Simulation summary

[r2SCAN-D4/SMD//B3LYP-D4] cleavage of the Si–N bond of the silicon nitride cluster model SiF3-N(SiH3)2 by H3PO4 in aqueous solution, cluster-continuum, 1 added explicit waters, etchant at 1 M, addition–elimination via an adduct (remark: this method missed its lab check): Gibbs energy change ΔG for forming the prereaction complex from the separated reactants at 25 °C = 26.1 kJ mol⁻¹, Gibbs energy of activation Δ‡G for TS1 measured from the isolated reactants (formation of the Si-O bond, 25 °C) = 29.8 kJ mol⁻¹, Gibbs free energy at 25 °C of adduct intermediate Int1 referenced to the infinitely separated reactants = 13.4 kJ mol⁻¹, G_rel of the 2nd TS (H transfer, 25 °C, reference: reactants at infinite separation) = 32.2 kJ mol⁻¹, ΔG of the second intermediate vs. separated reactants (adduct, 25 °C) = 11.9 kJ mol⁻¹, Gibbs free energy of TS3 (Si-N bond cleavage) relative to the separated reactants at 25 °C = 23.1 kJ mol⁻¹
[DD-PBE0 on HSE06 geometries] zinc-blende Si0.5Ge0.5, F_i–B_Si pair, an ordered alloy, charge -1, spin 1/2, about C3v symmetry, nucleus: Ge with 1 F at 2.20 Å and 3 Si at 2.36 Å, with the most spin (remark: this charge is never the stable one; probably depends on the cell's size): spin-up minus spin-down electron count in the atom's Voronoi cell = 0.255 electrons
[r2SCAN+rVV10] bare Mo(110), band of the Al-C stretch of CH3 bonded to Al (one mode per cell) at the reacting site after the step AlHMe2 → AlMe2* + H*, 1.1 nm² cell (remark: not checked against measurements; the product may have lower forms): IR intensity per cell from the dynamic dipole normal to the surface = 13 km/mol
[DD-PBE0 on HSE06 geometries] wurtzite GaN (P63mc), Cd on Ga's site, charge 0, spin 1/2, about Cs symmetry, nucleus: Ga with 4 N at 1.94 to 1.95 Å, 3.52 Å from the atom with the most spin: ⁶⁹Ga quadrupole coupling constant = -1.48 MHz, spin-up minus spin-down electron count in the atom's Voronoi cell = -0.002 electrons
[r²SCAN] amorphous In-Ga-Zn-O (In:Ga:Zn = 1:3:6), O atom (neighbours Ga at 1.81 Å (which has 4 O), Zn at 1.96 Å (5 O), In at 2.11 Å (6 O)), defect-free, melt-quenched sample 6 (remark: not checked against measurements; a learned potential made the glass): initial-state O 1s core-level binding energy shift relative to the O average in the defect-free film = -0.38 eV
[HSE06 ΔSCF on r2SCAN+rVV10 geometries] fluorinated monoclinic HfO2(-111), with 18.3 F per nm², surface Hf atom (bonded to 3 O and 4 F, and to O of the adsorbate; 2.2 Å below the adsorbate-free surface's top heavy atom) beside intact adsorbed O3, coverage 0.76 per nm² (remark: its lab check passed, but had no case like this; the surface is metastable, as it has a lower form; less sure for a transition metal in a compound): hafnium 4f7/2 core-electron binding energy shift (ΔCEBE) from the same level in the substrate = 1.13 eV
[HISS] monoclinic gallium oxide, Na_Ga center, at the Ga site with 6 O neighbors (average distance 2.00 Å), spin moment 0 μB in the 0 charge state and 1 μB in the -1 charge state (remark: a lower electronic state was found; one vibration describes it poorly; from an extrapolated curve; such values missed their lab check): Huang-Rhys parameter for charge state -1, from the relaxed geometry of charge state 0 = 130
[rev-vdW-DF2] HCHO adsorbed on Ru(0001) precovered with 2.9 PF3 per nm², 1.02 nm² cell (remark: this method missed its lab check on clean surfaces): adsorption energy, with more negative values meaning stronger binding = -1.43 eV, change in adsorbate binding energy from the clean surface (positive = weakened, negative = strengthened) = -0.04 eV
[HISS] interstitial O near the Si2N2O/Si(001) interface, within amorphous Si2N2O, 4.4 Å off interface 1, attached to 2 Si in charge state q = 0, to 3 Si in charge state q = -2 (remark: one site in one model; includes a wider rearrangement of the stack; not converged with the cell's size; the same calculation in HSE06 missed its lab check): effective correlation energy U_eff at charge state -1 = -2.34 eV
[HSE] monoclinic zirconia (P2_1/c, #14), W_i center: nearest-neighbour W–O distance, charge state -2 = 2.08 Å
[a collision-limit estimate on r2SCAN-D4//PBE0-D3(BJ)] the gas-phase reaction AlMeCl2(AsH3) → AlMeCl2 + AsH3 (remark: not checked against measurements): log10(k∞,max/s⁻¹) at 200 °C = 12.2
[RPBE//rev-vdW-DF2] elementary step Al(N(CH3)2)3(ads) → Al(N(CH3)2)2(ads) + N(CH3)2(ads) on Ru-precovered RuAl(100) (Al termination, 22.3 Ru nm⁻²), surface cell area 1.61 nm² (remark: the program warned about an electronic state; the search may have missed a lower arrangement of the layer): barrier height from the adsorbed reactant to the transition state = 0.61 eV, apparent activation barrier, referenced to the gas-phase reactant = -1.36 eV, ETS(covered) − ETS(clean), both relative to the gas phase = -0.85 eV
[PBEsol ΔSCF on r2SCAN geometries] TiN(001)/a-HfO2/TiN(001) stack, Ti atom (bonded to 6 N at 2.08 to 2.22 Å; bonded to the added N; in the electrode's outer plane) at interstitial N (2.2 Å into the amorphous HfO2 from the electrode's outer plane) in a stack (remark: atoms' shifts narrowly missed their lab check; one small model of the interface; the stack has a lower, rebuilt form; includes a wider rearrangement of the stack): Ti 2p3/2 core-electron binding energy (CEBE) from the Fermi level, with one-line calibration to experiment = 455.86 eV, Ti 2p core-level shift relative to the mean binding energy inside the defect-free electrode = 0.24 eV, initial-state term of the Ti 2p XPS chemical shift, measured from the mean peak position within the electrode of the model without the defect = 0.26 eV, screening term of ΔBE(Ti 2p) vs. avg. BE inside the electrode without the defect = -0.02 eV
[HSE] zinc-blende gallium phosphide, Au_Ga center, charge -1, spin 1/2, about Cs symmetry, nucleus: P with 4 Ga at 2.36 to 2.38 Å, 3.85 Å from the atom with the most spin, mean of 2 alike: spin-up minus spin-down electron count in the atom's Voronoi cell = 0.032 electrons, net s-electron spin within the atom's projector augmented-wave sphere = 0.002 electrons, PAW-sphere p spin population of the atom = 0.019 electrons
[RPBE on r2SCAN geometries] an extra Zn atom in amorphous W36Si14N50, relaxed from the largest voids, mean over sites (remark: the same calculation in r2SCAN missed its lab check; a learned potential made the glass; some hops end in hardly any well; single hops understate the barrier to diffusion): single-hop diffusion barrier, easiest hop = 0.99 eV, insertion energy at the transition state of the easiest hop, with respect to bulk Zn = 1.62 eV
[r2SCAN+rVV10] amorphous-phase MgSiO3, reaction Si-O + HCl → Si-Cl + H-O of one molecule with one Si-O bond, one 1.55 Å Si–O bond chosen for a low transition state, attacked Si bonded to 4 O, leaving O bonded to 1 Si and 1 Mg at 151° to the bond, in the product (remark: a learned potential made the glass; other bonds change too; the molecule falls apart with no barrier; the attacked bond doesn't fully break): r(Si_attacked–O_leaving) = 1.68 Å, distance between the attacked Si and the Cl of the molecule = 2.26 Å, d(Cl_molecule–H_transferred) = 3.57 Å, d(O_leaving–H_transferred) = 0.98 Å
[harmonic transition-state theory on RPBE//rev-vdW-DF2] the reaction Ir(acac)(CO)2* → Ir(CO)2* + acac* on Ir(111) precovered with 5.0 O per nm², 1.61 nm² cell, acac: acetylacetonate (remark: only an estimate, as no saddle converged; may be too fast, as any rise to the separated fragments isn't counted): base-10 logarithm of the forward reaction rate constant in s⁻¹ at 200 °C = 1.2, base-10 logarithm of the forward reaction rate constant in s⁻¹ at 300 °C = 3.3, base-10 logarithm of the forward reaction rate constant in s⁻¹ at 400 °C = 4.8, log10 of the reactive sticking coefficient at 300 °C, neglecting site blocking by the layer = -13.1
[r2SCAN + harmonic transition-state theory] vanadium disilicide (P6_222, #180), migration of the sulfur interstitial, S replacing and ejecting Si, fastest direction in the (001) plane, under 1 bar H2S + 1 bar H2, assuming dilute solution and no compound (remark: not checked against measurements; an unconverged hop may be higher; reaching this path from the most stable site may cost more): log10 permeability in atoms/(m·s) at 100 °C = -64.6, log10 permeability in atoms/(m·s) at 400 °C = -27.3, log10 permeability in atoms/(m·s) at 800 °C = -9.9
[DD-r2SCAN] α-Al2O3 (R-3c), C on O's site next to a vacancy of O, net spin 0 μB at charge +2 and 1 μB at charge +1, in a metastable form at charge +2 (remark: a lower electronic state was found; such values missed their lab check): Eem^vert (e⁻ capture, initial q = +2) = 3.01 eV, vertical photoionization energy for electron emission from charge state +1 = 8.09 eV, vertical photoluminescence energy for hole capture at charge +1 = 2.06 eV, vertical hole photoionization energy of the defect in charge state +2 = 7.14 eV
[PBEsol on r2SCAN geometries] amorphous LaAlO3 with one added Rh atom, charge +2, Fermi level at the gap centre, ⟨lowest-energy site⟩ averaged over the simulation cells (remark: not checked against measurements; a learned potential made the glass): formation energy in the Rh-rich limit (bulk Rh reference) = 2.66 eV, solution energy relative to a free rhodium atom = -4.01 eV
[r2SCAN on HSE06 geometries] bixbyite indium oxide (Ia-3, #206), Zn_In–N_O pair, charge +1, spin 1/2, on the In site with 6 O at a mean 2.19 Å, about C1 symmetry, nucleus: In with 5 O at 2.16 to 2.20 Å and 1 N at 2.27 Å, 2.27 Å from the atom with the most spin: indium-115 quadrupole coupling constant eQV_zz/h = 119 MHz, spin-up minus spin-down electron count in the atom's Voronoi cell = -0.002 electrons
[HSE06 on r2SCAN geometries] amorphous InGaZnO4 generated with a cooling rate of 270 K/ps, O atom (bonded to 3 In and 1 Ga; 3.91 Å from the defect) at an O vacancy with one H 2.7 Å away (charge -1; as H on metal; the missing O was bonded to 1 In, 1 Ga and 1 Zn; the metals nearest to the vacant site are In at 1.3 Å, Ga at 1.6 Å, Zn at 2.7 Å, In at 3.1 Å and Ga at 3.4 Å) (remark: such values missed their lab check; a learned potential made the glass; metals trap two of the electrons, and in HSE06 such forms are almost never as stable as charge +1): ¹⁷O quadrupolar coupling constant C_Q = -1.57 MHz
[HSE06-D3(BJ)//r2SCAN+rVV10] α-cristobalite SiO2(101) with 4.9 single silanols per nm², etch step (*O)SiF(CH3)2 + HCl(g) → *OH + SiClF(CH3)2(g) (HCl breaking the last Si-O back bond), 1.63 nm² cell (remark: not checked against measurements): initial-state adsorption energy Ead (negative for binding) = -0.41 eV, ΔE (separated reactants → separated products) = 0.48 eV, energy of reaction from infinitely separated reactants to surface-bound products prior to desorption = -0.05 eV, desorption energy E_des of the volatile product = 0.53 eV
[optB88-vdW//rev-vdW-DF2] TaCl5 adsorbate on the aluminum-terminated (110) face of Al3Ta already covered by 17.2 additional aluminum atoms per square nanometer, surface cell area 1.4 nm² (remark: the same calculation in rev-vdW-DF2 missed its lab check on clean surfaces; an adsorbed state may be short-lived): adsorption energy, with more negative values meaning stronger binding = -1.08 eV, change in adsorbate binding energy from the clean surface (positive = weakened, negative = strengthened) = 1.25 eV